DFT results

amorphous InGaZnO4, O atom (bonded to 1 In, 1 Ga and 2 Zn; 3.13 Å from the defect) at an O vacancy holding two H (charge +2; as one H on metal and a hydroxyl; the missing O was bonded to 1 In, 1 Ga and 1 Zn; nearest metals Ga at 1.8 Å, In at 2.4 Å, Zn at 2.5 Å, Zn at 3.0 Å and Ga at 3.6 Å); r²SCAN (remark: such values missed their lab check; a learned potential made the glass); C_Q(¹⁷O): 3.68 MHz; η (EFG): 0.24